Simulation summary

Formula & Symmetry & Case & Method & Result \\
\hline
CrNbW$_{6}$Ta$_{2}$ & No. 38 & - & HSEsol & theoretical band gap 0.00 eV \\
Sn$_{2}$Pb$_{7}$ & No. 162 & - & MACE-MPA-0 (machine-learned potential) & formation energy 0.01 eV per atom \\
CdCu$_{2}$GeS$_{2}$Te$_{2}$ & No. 40 & - & PET-OMat-S (machine-learned potential) & volume 24.7 Å³ per atom \\
Cu$_{2}$BaSe$_{2}$ & No. 62 & -1.2% biaxial strain in the (001) plane & PBEsol & hole mass (harmonic mean over directions) 0.282 m_e; energy relative to the unstrained cell 2.361 meV/atom; mean in-plane stress, positive in tension -1.496 GPa \\